Relaxed structures from a DFT study of a neutral O atom on As's site in clean GaAs(001)-β2(2×4)

They can include metastable forms and reference structures, such as a clean host or a free molecule. Learned potentials proposed many of the starting structures, and made any amorphous part.

A slab (As87Ga76H24O, net moment 1 μB), relaxed in r2SCAN+rVV10 with the first 56 atoms held:
188
Lattice="15.9741 0 0 0 15.9741 0 0 0 27.5" pbc="T T F"
H 0.833 0 6
H 3.16 0 6
H 7.154 0 6
H 8.82 0 6
H 11.147 0 6
H 15.141 0 6
H 3.16 3.994 6
H 4.827 3.994 6
H 7.154 3.994 6
H 11.147 3.994 6
H 12.814 3.994 6
H 15.141 3.994 6
H 0.833 7.987 6
H 3.16 7.987 6
H 7.154 7.987 6
H 8.82 7.987 6
H 11.147 7.987 6
H 15.141 7.987 6
H 3.16 11.981 6
H 4.827 11.981 6
H 7.154 11.981 6
H 11.147 11.981 6
H 12.814 11.981 6
H 15.141 11.981 6
As 1.997 0 6.994
As 5.99 0 6.994
As 9.984 0 6.994
As 13.977 0 6.994
As 1.997 3.994 6.994
As 5.99 3.994 6.994
As 9.984 3.994 6.994
As 13.977 3.994 6.994
As 1.997 7.987 6.994
As 5.99 7.987 6.994
As 9.984 7.987 6.994
As 13.977 7.987 6.994
As 1.997 11.981 6.994
As 5.99 11.981 6.994
As 9.984 11.981 6.994
As 13.977 11.981 6.994
Ga 1.997 1.997 8.406
Ga 5.99 1.997 8.406
Ga 9.984 1.997 8.406
Ga 13.977 1.997 8.406
Ga 1.997 5.99 8.406
Ga 5.99 5.99 8.406
Ga 9.984 5.99 8.406
Ga 13.977 5.99 8.406
Ga 1.997 9.984 8.406
Ga 5.99 9.984 8.406
Ga 9.984 9.984 8.406
Ga 13.977 9.984 8.406
Ga 1.997 13.977 8.406
Ga 5.99 13.977 8.406
Ga 9.984 13.977 8.406
Ga 13.977 13.977 8.406
As 0.018 2.019 9.823
As 4.007 1.955 9.828
As 8.014 2.024 9.83
As 12.002 1.952 9.822
As 0.019 5.963 9.812
As 4.015 6.032 9.808
As 8.004 5.959 9.809
As 12 6.035 9.812
As 4.007 9.944 9.829
As 12.002 9.939 9.822
As 0.019 10.007 9.823
As 8.013 10.011 9.83
As 8.004 13.948 9.808
As 0.019 13.956 9.813
As 4.015 14.021 9.808
As 12.002 14.025 9.811
Ga 0.094 3.996 11.241
Ga 4.036 4.006 11.183
Ga 12.04 3.998 11.174
Ga 0.044 7.978 11.223
Ga 8.052 7.971 11.215
Ga 0.095 11.989 11.238
Ga 4.036 11.997 11.183
Ga 12.043 11.989 11.17
Ga 0.049 15.97 11.231
Ga 8.05 15.959 11.216
Ga 8.105 4.006 11.254
Ga 4.09 7.973 11.279
Ga 12.092 7.98 11.286
Ga 8.102 11.995 11.251
Ga 4.092 15.96 11.282
Ga 12.094 15.968 11.288
As 2.072 4.022 12.638
As 6.052 3.987 12.584
As 10.098 4.022 12.643
As 14.038 4.011 12.594
As 2.07 12.024 12.637
As 6.052 11.98 12.585
As 10.099 12.018 12.635
As 14.041 11.993 12.592
As 2.055 7.955 12.652
As 6.084 7.983 12.677
As 10.054 7.952 12.653
As 14.069 7.963 12.708
As 2.063 15.95 12.663
As 10.054 15.941 12.653
As 6.085 15.971 12.681
As 14.07 15.956 12.712
Ga 2.104 2.021 14.008
Ga 6.072 2.03 14.045
Ga 10.04 2.008 13.997
Ga 14.047 2.048 14.037
Ga 6.067 5.948 14.031
Ga 2.081 10.009 13.979
Ga 6.066 10.016 14.037
Ga 10.043 10.005 13.98
Ga 14.047 10.025 14.032
Ga 6.069 13.937 14.039
Ga 14.039 5.934 14.108
Ga 1.991 5.966 14.122
Ga 10.139 5.968 14.132
Ga 14.052 13.919 14.1
Ga 2.005 13.965 14.136
Ga 10.134 13.959 14.129
As 12.009 2.035 15.39
As 0.122 2.052 15.382
As 8.07 2.054 15.438
As 4.056 5.928 15.434
As 8.07 5.908 15.435
As 0.118 10.028 15.381
As 8.075 10.044 15.419
As 12.007 10.01 15.38
As 4.051 10.053 15.418
As 4.08 2.063 15.457
As 4.069 13.933 15.456
As 8.073 13.911 15.45
As 0.002 5.952 15.611
As 12.121 5.952 15.629
As 0.007 13.943 15.612
As 12.126 13.936 15.615
Ga 8.089 -0.001 16.732
Ga 3.99 7.994 16.689
Ga 8.116 7.973 16.692
Ga 4.062 0.011 16.754
Ga 12.303 0.11 16.836
Ga 15.807 0.125 16.831
Ga 15.792 8.102 16.834
Ga 12.267 8.104 16.861
Ga 12.169 3.862 17.025
Ga 15.882 3.876 16.996
Ga 4.142 4.012 16.981
Ga 8.064 3.988 16.971
Ga 12.213 11.842 16.987
Ga 15.887 11.859 16.986
Ga 4.116 11.983 16.956
Ga 8.031 11.968 16.956
As 6.044 8.052 17.933
As 1.97 0.022 18.1
As 6.08 0.022 18.079
As 10.132 7.942 18.099
As 1.956 7.988 18.118
As 10.168 15.957 18.092
As 14.057 0.703 18.446
As 2.096 3.991 18.415
As 14.047 8.691 18.447
As 10.048 11.943 18.434
As 2.079 11.977 18.399
As 14.048 3.229 18.511
As 6.122 4.014 18.516
As 10.027 4.007 18.455
As 14.052 11.217 18.506
As 6.079 11.991 18.49
Ga 9.474 1.849 19.436
Ga 2.742 6.13 19.443
Ga 9.401 9.792 19.424
Ga 2.67 14.126 19.447
Ga 2.7 1.859 19.475
Ga 2.68 9.849 19.46
Ga 9.464 14.103 19.455
Ga 6.118 6.309 19.587
Ga 6.032 9.762 19.654
Ga 6.077 14.203 19.726
Ga 6.096 1.791 19.759
Ga 9.641 6.204 19.825
O 7.855 6.955 20.306
As 7.912 8.726 21.041
As 8.043 1.24 21.249
As 4.267 6.76 21.204
As 4.157 9.265 21.233
As 4.131 14.713 21.239
As 8.016 14.71 21.248
As 4.145 1.246 21.263

A slab (As87Ga76H24O, net moment 1 μB), relaxed in r2SCAN+rVV10 with the first 56 atoms held:
188
Lattice="15.9741 0 0 0 15.9741 0 0 0 27.5" pbc="T T F"
H 0.833 0 6
H 3.16 0 6
H 7.154 0 6
H 8.82 0 6
H 11.147 0 6
H 15.141 0 6
H 3.16 3.994 6
H 4.827 3.994 6
H 7.154 3.994 6
H 11.147 3.994 6
H 12.814 3.994 6
H 15.141 3.994 6
H 0.833 7.987 6
H 3.16 7.987 6
H 7.154 7.987 6
H 8.82 7.987 6
H 11.147 7.987 6
H 15.141 7.987 6
H 3.16 11.981 6
H 4.827 11.981 6
H 7.154 11.981 6
H 11.147 11.981 6
H 12.814 11.981 6
H 15.141 11.981 6
As 1.997 0 6.994
As 5.99 0 6.994
As 9.984 0 6.994
As 13.977 0 6.994
As 1.997 3.994 6.994
As 5.99 3.994 6.994
As 9.984 3.994 6.994
As 13.977 3.994 6.994
As 1.997 7.987 6.994
As 5.99 7.987 6.994
As 9.984 7.987 6.994
As 13.977 7.987 6.994
As 1.997 11.981 6.994
As 5.99 11.981 6.994
As 9.984 11.981 6.994
As 13.977 11.981 6.994
Ga 1.997 1.997 8.406
Ga 5.99 1.997 8.406
Ga 9.984 1.997 8.406
Ga 13.977 1.997 8.406
Ga 1.997 5.99 8.406
Ga 5.99 5.99 8.406
Ga 9.984 5.99 8.406
Ga 13.977 5.99 8.406
Ga 1.997 9.984 8.406
Ga 5.99 9.984 8.406
Ga 9.984 9.984 8.406
Ga 13.977 9.984 8.406
Ga 1.997 13.977 8.406
Ga 5.99 13.977 8.406
Ga 9.984 13.977 8.406
Ga 13.977 13.977 8.406
As 0.019 2.015 9.824
As 4.007 1.955 9.828
As 8.013 2.023 9.829
As 12.003 1.951 9.822
As 0.019 5.964 9.812
As 4.015 6.032 9.808
As 8.004 5.96 9.808
As 12.001 6.037 9.811
As 4.007 9.944 9.829
As 12.002 9.941 9.823
As 0.019 10.009 9.823
As 8.014 10.012 9.83
As 8.004 13.947 9.809
As 0.019 13.953 9.812
As 4.015 14.021 9.808
As 12.001 14.024 9.811
Ga 0.096 3.995 11.237
Ga 4.036 4.007 11.183
Ga 12.043 3.999 11.17
Ga 0.044 7.981 11.223
Ga 8.052 7.972 11.215
Ga 0.093 11.988 11.242
Ga 4.036 11.997 11.183
Ga 12.04 11.99 11.174
Ga 0.049 15.963 11.231
Ga 8.05 15.958 11.217
Ga 8.103 4.006 11.251
Ga 4.09 7.973 11.279
Ga 12.092 7.982 11.286
Ga 8.105 11.995 11.254
Ga 4.092 15.96 11.282
Ga 12.094 15.968 11.288
As 2.071 4.016 12.637
As 6.052 3.993 12.585
As 10.099 4.021 12.635
As 14.041 4.017 12.592
As 2.071 12.018 12.639
As 6.052 11.985 12.584
As 10.098 12.017 12.643
As 14.038 12 12.595
As 2.055 7.953 12.652
As 6.084 7.983 12.677
As 10.054 7.955 12.652
As 14.069 7.974 12.708
As 2.063 15.933 12.664
As 10.054 15.94 12.654
As 6.085 15.97 12.681
As 14.071 15.954 12.712
Ga 2.098 2.007 13.997
Ga 6.069 2.031 14.039
Ga 10.041 2.011 13.99
Ga 14.051 2.05 14.027
Ga 6.068 5.952 14.037
Ga 2.082 10.004 13.984
Ga 6.065 10.02 14.03
Ga 10.046 10.001 13.992
Ga 14.039 10.036 14.038
Ga 6.072 13.939 14.044
Ga 14.048 5.944 14.103
Ga 1.989 5.962 14.118
Ga 10.137 5.966 14.119
Ga 2.01 13.95 14.147
Ga 14.047 13.922 14.111
Ga 10.133 13.962 14.136
As 0.121 2.045 15.376
As 4.072 2.035 15.441
As 12.012 2.045 15.38
As 8.07 2.058 15.434
As 4.048 5.914 15.434
As 8.08 5.925 15.436
As 0.114 10.033 15.378
As 4.057 10.04 15.418
As 12.007 10.029 15.396
As 8.066 10.06 15.417
As 4.077 13.905 15.472
As 8.073 13.914 15.453
As 0.006 5.959 15.615
As 12.121 5.969 15.614
As 0.008 13.936 15.62
As 12.123 13.943 15.625
Ga 8.088 0.003 16.731
Ga 3.989 7.981 16.689
Ga 8.117 8.003 16.693
Ga 12.3 0.125 16.832
Ga 15.808 0.121 16.831
Ga 15.791 8.115 16.837
Ga 4.061 15.965 16.754
Ga 12.271 8.108 16.86
Ga 12.217 3.884 16.987
Ga 15.889 3.872 16.985
Ga 4.118 3.978 16.957
Ga 8.032 3.993 16.956
Ga 4.141 11.949 16.979
Ga 12.168 11.859 17.028
Ga 15.881 11.851 16.998
Ga 8.061 11.972 16.968
As 6.044 7.926 17.932
As 1.97 0.004 18.101
As 10.167 0.042 18.09
As 1.956 8.01 18.118
As 10.134 8.059 18.099
As 6.08 15.956 18.079
As 14.056 0.71 18.442
As 2.081 3.97 18.401
As 10.05 4.004 18.434
As 2.096 11.954 18.415
As 14.053 3.236 18.504
As 6.08 3.962 18.491
As 14.045 8.694 18.453
As 14.044 11.221 18.514
As 6.121 11.939 18.513
As 10.022 11.937 18.454
Ga 2.664 6.121 19.433
Ga 9.423 6.178 19.394
Ga 2.683 14.109 19.445
Ga 9.493 14.118 19.406
Ga 2.689 1.843 19.476
Ga 9.448 1.865 19.483
Ga 2.76 9.838 19.471
Ga 6.034 6.199 19.637
Ga 6.118 9.65 19.601
Ga 6.078 1.757 19.743
Ga 6.096 14.168 19.741
Ga 9.633 9.765 19.847
O 7.851 9 20.319
As 7.921 7.219 21.024
As 4.152 6.681 21.21
As 4.277 9.186 21.225
As 4.138 14.696 21.239
As 8.052 14.703 21.224
As 4.14 1.23 21.263
As 8.01 1.232 21.27

A slab (As87Ga76H24O, net moment 1 μB), relaxed in r2SCAN+rVV10 with the first 56 atoms held:
188
Lattice="15.9741 0 0 0 15.9741 0 0 0 27.5" pbc="T T F"
H 0.833 0 6
H 3.16 0 6
H 7.154 0 6
H 8.82 0 6
H 11.147 0 6
H 15.141 0 6
H 3.16 3.994 6
H 4.827 3.994 6
H 7.154 3.994 6
H 11.147 3.994 6
H 12.814 3.994 6
H 15.141 3.994 6
H 0.833 7.987 6
H 3.16 7.987 6
H 7.154 7.987 6
H 8.82 7.987 6
H 11.147 7.987 6
H 15.141 7.987 6
H 3.16 11.981 6
H 4.827 11.981 6
H 7.154 11.981 6
H 11.147 11.981 6
H 12.814 11.981 6
H 15.141 11.981 6
As 1.997 0 6.994
As 5.99 0 6.994
As 9.984 0 6.994
As 13.977 0 6.994
As 1.997 3.994 6.994
As 5.99 3.994 6.994
As 9.984 3.994 6.994
As 13.977 3.994 6.994
As 1.997 7.987 6.994
As 5.99 7.987 6.994
As 9.984 7.987 6.994
As 13.977 7.987 6.994
As 1.997 11.981 6.994
As 5.99 11.981 6.994
As 9.984 11.981 6.994
As 13.977 11.981 6.994
Ga 1.997 1.997 8.406
Ga 5.99 1.997 8.406
Ga 9.984 1.997 8.406
Ga 13.977 1.997 8.406
Ga 1.997 5.99 8.406
Ga 5.99 5.99 8.406
Ga 9.984 5.99 8.406
Ga 13.977 5.99 8.406
Ga 1.997 9.984 8.406
Ga 5.99 9.984 8.406
Ga 9.984 9.984 8.406
Ga 13.977 9.984 8.406
Ga 1.997 13.977 8.406
Ga 5.99 13.977 8.406
Ga 9.984 13.977 8.406
Ga 13.977 13.977 8.406
As 0.022 2.03 9.825
As 4.006 1.961 9.827
As 8.015 2.028 9.828
As 11.998 1.962 9.825
As 0.022 5.966 9.813
As 4.015 6.033 9.807
As 8.004 5.96 9.807
As 11.998 6.039 9.812
As 4.007 9.943 9.827
As 11.999 9.938 9.823
As 0.021 10.005 9.824
As 8.014 10.01 9.828
As 0.023 13.942 9.814
As 8.005 13.942 9.807
As 4.014 14.015 9.806
As 11.997 14.016 9.813
Ga 4.034 4.012 11.187
Ga 12.025 4.012 11.186
Ga 0.052 7.979 11.225
Ga 8.044 7.971 11.212
Ga 4.034 11.992 11.186
Ga 12.026 11.978 11.183
Ga 0.046 15.966 11.209
Ga 8.052 15.958 11.202
Ga 0.114 4.009 11.254
Ga 8.105 4.01 11.254
Ga 4.095 7.973 11.278
Ga 12.087 7.981 11.29
Ga 0.115 11.975 11.252
Ga 8.106 11.99 11.253
Ga 4.088 15.961 11.268
Ga 12.093 15.969 11.274
As 6.054 3.995 12.583
As 14.041 4.012 12.582
As 6.054 11.98 12.58
As 14.041 12.003 12.578
As 2.052 15.94 12.635
As 10.055 15.94 12.636
As 2.091 4.05 12.67
As 10.079 4.051 12.67
As 2.066 7.952 12.658
As 6.085 7.984 12.677
As 10.042 7.952 12.658
As 14.071 7.968 12.699
As 2.091 11.987 12.668
As 10.08 11.987 12.668
As 6.084 15.97 12.656
As 14.071 15.956 12.69
Ga 2.091 2.007 13.976
Ga 6.065 2.023 14.019
Ga 10.039 2.007 13.976
Ga 14.051 2.043 14.012
Ga 6.066 5.95 14.036
Ga 2.13 9.963 14.037
Ga 6.065 10.023 14.034
Ga 10 9.963 14.036
Ga 14.051 10.038 14.008
Ga 6.065 13.946 14.019
Ga 14.052 5.935 14.088
Ga 14.052 13.929 14.085
Ga 1.999 13.963 14.115
Ga 10.133 13.962 14.115
Ga 2.036 6.008 14.178
Ga 10.095 6.008 14.178
As 0.117 2.044 15.36
As 4.064 2.031 15.407
As 8.066 2.041 15.406
As 12.013 2.029 15.36
As 0.116 10.038 15.362
As 12.014 10.022 15.363
As 4.062 13.936 15.423
As 8.07 13.926 15.422
As 4.121 5.984 15.513
As 8.011 5.976 15.514
As 4.122 9.984 15.496
As 8.01 9.995 15.495
As 0.004 5.954 15.604
As 12.128 5.959 15.605
As 0.004 13.944 15.594
As 12.128 13.95 15.595
Ga 4.053 0 16.733
Ga 8.079 0 16.722
Ga 12.303 0.118 16.824
Ga 15.805 0.122 16.813
Ga 12.306 8.109 16.815
Ga 15.803 8.113 16.804
Ga 4.127 3.965 16.914
Ga 8.008 3.965 16.923
Ga 4.308 7.988 16.929
Ga 7.824 7.99 16.921
Ga 4.125 11.994 16.914
Ga 8.01 11.994 16.923
Ga 12.216 3.862 16.966
Ga 15.892 3.866 16.975
Ga 12.217 11.861 16.964
Ga 15.891 11.865 16.973
As 2.003 8.003 18.026
O 6.065 7.99 18.024
As 10.127 8.002 18.025
As 1.966 0.013 18.081
As 6.069 0 18.062
As 10.161 0.013 18.078
As 14.057 0.705 18.431
As 2.087 3.966 18.36
As 6.064 3.991 18.436
As 10.05 3.965 18.362
As 14.058 8.704 18.438
As 2.086 11.98 18.361
As 6.065 11.96 18.435
As 10.051 11.98 18.364
As 14.051 3.231 18.489
As 14.051 11.227 18.49
Ga 2.646 6.128 19.366
Ga 9.487 6.127 19.365
Ga 6.063 6.363 19.382
Ga 6.067 9.6 19.403
Ga 2.671 9.843 19.396
Ga 9.462 9.842 19.397
Ga 2.667 14.117 19.426
Ga 9.466 14.116 19.427
Ga 2.686 1.853 19.455
Ga 9.448 1.853 19.456
Ga 6.067 1.781 19.727
Ga 6.068 14.177 19.712
As 4.219 6.736 21.043
As 7.91 6.734 21.039
As 4.231 9.205 21.07
As 7.902 9.203 21.071
As 4.129 1.238 21.246
As 8.005 1.239 21.247
As 4.121 14.704 21.223
As 8.013 14.704 21.225

A slab (As87Ga76H24O, net moment 1 μB), relaxed in r2SCAN+rVV10 with the first 56 atoms held:
188
Lattice="15.9741 0 0 0 15.9741 0 0 0 27.5" pbc="T T F"
H 0.833 0 6
H 3.16 0 6
H 7.154 0 6
H 8.82 0 6
H 11.147 0 6
H 15.141 0 6
H 3.16 3.994 6
H 4.827 3.994 6
H 7.154 3.994 6
H 11.147 3.994 6
H 12.814 3.994 6
H 15.141 3.994 6
H 0.833 7.987 6
H 3.16 7.987 6
H 7.154 7.987 6
H 8.82 7.987 6
H 11.147 7.987 6
H 15.141 7.987 6
H 3.16 11.981 6
H 4.827 11.981 6
H 7.154 11.981 6
H 11.147 11.981 6
H 12.814 11.981 6
H 15.141 11.981 6
As 1.997 0 6.994
As 5.99 0 6.994
As 9.984 0 6.994
As 13.977 0 6.994
As 1.997 3.994 6.994
As 5.99 3.994 6.994
As 9.984 3.994 6.994
As 13.977 3.994 6.994
As 1.997 7.987 6.994
As 5.99 7.987 6.994
As 9.984 7.987 6.994
As 13.977 7.987 6.994
As 1.997 11.981 6.994
As 5.99 11.981 6.994
As 9.984 11.981 6.994
As 13.977 11.981 6.994
Ga 1.997 1.997 8.406
Ga 5.99 1.997 8.406
Ga 9.984 1.997 8.406
Ga 13.977 1.997 8.406
Ga 1.997 5.99 8.406
Ga 5.99 5.99 8.406
Ga 9.984 5.99 8.406
Ga 13.977 5.99 8.406
Ga 1.997 9.984 8.406
Ga 5.99 9.984 8.406
Ga 9.984 9.984 8.406
Ga 13.977 9.984 8.406
Ga 1.997 13.977 8.406
Ga 5.99 13.977 8.406
Ga 9.984 13.977 8.406
Ga 13.977 13.977 8.406
As 0.018 2.025 9.825
As 4.009 1.966 9.832
As 8.013 2.029 9.831
As 12.003 1.956 9.824
As 0.019 5.962 9.812
As 4.015 6.031 9.809
As 8.004 5.956 9.807
As 12 6.033 9.81
As 4.007 9.941 9.829
As 12.002 9.939 9.821
As 0.019 10.003 9.823
As 8.013 10.011 9.828
As 0.019 13.949 9.812
As 8.003 13.947 9.807
As 4.014 14.019 9.809
As 12.001 14.023 9.811
Ga 0.097 4.003 11.25
Ga 4.047 4.017 11.2
Ga 12.039 4.003 11.18
Ga 0.051 7.974 11.223
Ga 8.041 7.968 11.207
Ga 0.098 11.98 11.24
Ga 4.034 11.992 11.185
Ga 8.096 11.993 11.249
Ga 12.04 11.986 11.169
Ga 0.054 15.968 11.219
Ga 8.048 15.961 11.21
Ga 8.102 4.01 11.261
Ga 4.088 7.969 11.282
Ga 12.093 7.978 11.28
Ga 4.09 15.965 11.275
Ga 12.096 15.97 11.284
As 2.076 4.025 12.647
As 6.065 4.012 12.614
As 14.036 4.018 12.604
As 10.048 7.947 12.637
As 2.07 12.011 12.644
As 6.05 11.977 12.588
As 10.094 12.015 12.633
As 14.038 11.989 12.593
As 10.054 15.945 12.642
As 6.082 0.005 12.668
As 10.097 4.027 12.651
As 2.055 7.949 12.658
As 6.083 7.979 12.679
As 14.069 7.96 12.704
As 2.06 15.944 12.652
As 14.079 15.956 12.696
Ga 2.105 2.011 14
Ga 6.075 2.031 14.044
Ga 10.041 2.006 13.997
Ga 14.061 2.04 14.028
Ga 2.086 9.996 13.993
Ga 6.052 10.007 14.037
Ga 10.01 9.992 13.96
Ga 14.05 10.017 14.027
Ga 6.057 13.948 14.022
Ga 14.041 5.946 14.123
Ga 2.005 5.968 14.139
Ga 6.087 5.974 14.081
Ga 10.116 5.982 14.13
Ga 14.064 13.926 14.087
Ga 2.007 13.961 14.128
Ga 10.129 13.965 14.115
As 0.127 2.044 15.377
As 12.025 2.021 15.366
As 4.077 2.051 15.441
As 8.073 2.063 15.434
As 0.111 10.022 15.389
As 4.053 10.033 15.435
As 8.062 10.044 15.419
As 11.976 10.009 15.366
As 4.066 13.929 15.446
As 8.062 13.938 15.42
As 4.063 5.937 15.466
As 8.102 5.95 15.505
As 0.004 5.943 15.625
As 12.089 5.929 15.649
As 0.012 13.939 15.606
As 12.133 13.947 15.58
Ga 4.065 0.005 16.745
Ga 8.094 0.008 16.729
Ga 4.023 7.993 16.75
Ga 12.435 8.091 16.744
Ga 12.307 0.106 16.828
Ga 15.818 0.118 16.829
Ga 8.09 8.028 16.771
Ga 15.814 8.094 16.845
Ga 12.211 11.865 16.94
Ga 4.119 11.98 16.949
Ga 8.004 11.999 16.908
Ga 12.16 3.807 17.032
Ga 15.894 3.855 17.009
Ga 4.145 3.987 16.974
Ga 8.072 3.977 16.99
Ga 15.902 11.86 16.99
O 9.568 8.185 18.015
As 1.978 0.016 18.096
As 6.083 0.008 18.068
As 1.953 7.994 18.147
As 6.046 8 18.053
As 10.179 15.946 18.08
As 10.056 11.899 18.299
As 14.063 0.685 18.439
As 2.1 3.98 18.41
As 10.077 4.043 18.411
As 2.089 11.967 18.404
As 14.053 3.209 18.511
As 6.102 3.987 18.503
As 14.013 8.722 18.465
As 14.031 11.246 18.483
As 6.075 11.977 18.474
Ga 9.339 9.687 19.168
Ga 9.842 6.562 19.267
Ga 9.483 1.87 19.416
Ga 9.485 14.049 19.416
Ga 2.679 14.12 19.442
Ga 2.704 1.852 19.476
Ga 2.705 6.115 19.474
Ga 2.708 9.85 19.488
Ga 6.099 1.778 19.74
Ga 6.16 6.214 19.7
Ga 6.092 9.772 19.714
Ga 6.084 14.183 19.704
As 8.175 6.763 21.07
As 8.105 9.237 21.145
As 8.054 1.217 21.222
As 4.205 6.724 21.226
As 4.146 14.7 21.229
As 8.036 14.681 21.209
As 4.157 1.233 21.255
As 4.182 9.236 21.257

A slab (As87Ga76H24O, net moment 1 μB), relaxed in r2SCAN+rVV10 with the first 56 atoms held:
188
Lattice="15.9741 0 0 0 15.9741 0 0 0 27.5" pbc="T T F"
H 0.833 0 6
H 3.16 0 6
H 7.154 0 6
H 8.82 0 6
H 11.147 0 6
H 15.141 0 6
H 3.16 3.994 6
H 4.827 3.994 6
H 7.154 3.994 6
H 11.147 3.994 6
H 12.814 3.994 6
H 15.141 3.994 6
H 0.833 7.987 6
H 3.16 7.987 6
H 7.154 7.987 6
H 8.82 7.987 6
H 11.147 7.987 6
H 15.141 7.987 6
H 3.16 11.981 6
H 4.827 11.981 6
H 7.154 11.981 6
H 11.147 11.981 6
H 12.814 11.981 6
H 15.141 11.981 6
As 1.997 0 6.994
As 5.99 0 6.994
As 9.984 0 6.994
As 13.977 0 6.994
As 1.997 3.994 6.994
As 5.99 3.994 6.994
As 9.984 3.994 6.994
As 13.977 3.994 6.994
As 1.997 7.987 6.994
As 5.99 7.987 6.994
As 9.984 7.987 6.994
As 13.977 7.987 6.994
As 1.997 11.981 6.994
As 5.99 11.981 6.994
As 9.984 11.981 6.994
As 13.977 11.981 6.994
Ga 1.997 1.997 8.406
Ga 5.99 1.997 8.406
Ga 9.984 1.997 8.406
Ga 13.977 1.997 8.406
Ga 1.997 5.99 8.406
Ga 5.99 5.99 8.406
Ga 9.984 5.99 8.406
Ga 13.977 5.99 8.406
Ga 1.997 9.984 8.406
Ga 5.99 9.984 8.406
Ga 9.984 9.984 8.406
Ga 13.977 9.984 8.406
Ga 1.997 13.977 8.406
Ga 5.99 13.977 8.406
Ga 9.984 13.977 8.406
Ga 13.977 13.977 8.406
As 0.018 2.026 9.824
As 4.007 1.954 9.828
As 8.013 2.024 9.829
As 12.003 1.954 9.822
As 0.019 5.969 9.812
As 4.015 6.033 9.809
As 8.003 5.959 9.806
As 12.001 6.037 9.81
As 4.007 9.943 9.829
As 12.002 9.943 9.821
As 0.019 10.01 9.823
As 8.013 10.013 9.828
As 0.019 13.95 9.813
As 8.004 13.943 9.809
As 4.017 14.008 9.812
As 12.001 14.021 9.813
Ga 0.094 4.007 11.245
Ga 4.034 4.008 11.183
Ga 12.04 4.003 11.171
Ga 0.051 7.984 11.223
Ga 8.041 7.972 11.207
Ga 0.101 11.984 11.246
Ga 4.047 11.985 11.2
Ga 12.039 11.986 11.179
Ga 0.054 15.968 11.219
Ga 8.049 15.957 11.211
Ga 8.097 4.008 11.252
Ga 4.089 7.975 11.281
Ga 12.093 7.983 11.28
Ga 8.101 11.992 11.258
Ga 4.09 15.954 11.276
Ga 12.096 15.968 11.284
As 2.071 4.024 12.642
As 6.049 3.993 12.588
As 10.095 4.025 12.636
As 14.034 4.031 12.6
As 10.049 7.956 12.637
As 2.075 12.011 12.649
As 6.064 11.959 12.612
As 10.095 12.013 12.647
As 14.04 12.003 12.598
As 10.054 15.939 12.643
As 2.056 7.955 12.657
As 6.083 7.984 12.678
As 14.069 7.98 12.704
As 2.06 15.937 12.653
As 6.082 15.96 12.669
As 14.08 15.961 12.696
Ga 2.099 2.008 13.991
Ga 6.058 2.019 14.024
Ga 10.038 2.008 13.981
Ga 14.063 2.051 14.016
Ga 6.052 5.958 14.037
Ga 2.098 9.997 14.002
Ga 10.019 9.989 13.982
Ga 14.054 10.036 14.038
Ga 6.074 13.935 14.043
Ga 1.996 5.97 14.128
Ga 10.107 5.98 14.108
Ga 14.043 5.965 14.112
Ga 6.086 9.991 14.078
Ga 14.062 13.937 14.099
Ga 2.012 13.957 14.139
Ga 10.132 13.966 14.132
As 0.124 2.048 15.374
As 4.068 2.038 15.431
As 8.059 2.028 15.407
As 12.023 2.044 15.351
As 8.063 5.917 15.438
As 0.12 10.031 15.393
As 4.067 10.029 15.448
As 11.983 10.064 15.384
As 8.075 13.903 15.448
As 4.05 5.932 15.452
As 8.099 10.013 15.483
As 4.074 13.915 15.457
As 0 5.955 15.62
As 12.083 5.981 15.628
As 0.013 13.941 15.614
As 12.136 13.968 15.595
Ga 4.024 7.982 16.749
Ga 12.441 8.141 16.742
Ga 4.064 15.97 16.746
Ga 8.092 15.964 16.729
Ga 12.301 0.138 16.823
Ga 15.816 0.124 16.83
Ga 8.085 7.943 16.767
Ga 15.818 8.105 16.849
Ga 8.009 3.955 16.915
Ga 12.22 3.864 16.967
Ga 15.899 3.868 16.996
Ga 4.12 3.979 16.951
Ga 12.158 11.909 17.006
Ga 15.899 11.861 17.003
Ga 4.143 11.971 16.973
Ga 8.066 11.978 16.984
O 9.561 7.789 18.017
As 1.976 0.009 18.098
As 10.176 0.047 18.08
As 1.958 8.006 18.148
As 6.045 7.975 18.054
As 6.081 15.967 18.068
As 10.058 4.038 18.313
As 14.057 0.712 18.434
As 2.091 3.977 18.406
As 10.072 11.89 18.402
As 2.099 11.962 18.412
As 14.049 3.237 18.499
As 6.076 3.971 18.478
As 14.02 8.729 18.47
As 14.031 11.253 18.495
As 6.1 11.962 18.501
Ga 9.337 6.27 19.151
Ga 9.824 9.401 19.264
Ga 9.467 1.91 19.448
Ga 2.684 14.114 19.446
Ga 9.496 14.088 19.381
Ga 2.698 1.847 19.473
Ga 2.69 6.117 19.461
Ga 2.731 9.85 19.503
Ga 6.085 1.772 19.725
Ga 6.088 6.184 19.698
Ga 6.167 9.743 19.718
Ga 6.098 14.177 19.722
As 8.1 6.704 21.134
As 8.184 9.178 21.083
As 8.029 1.251 21.234
As 4.172 6.707 21.236
As 4.148 14.704 21.231
As 8.061 14.716 21.196
As 4.154 1.237 21.254
As 4.221 9.219 21.252
